Simulation summary

Formula & Symmetry & Functional & Formation energy from the elements [eV atom⁻¹] \\
\hline
Ga2SnS & I-42d & PBEsol & -0.2 \\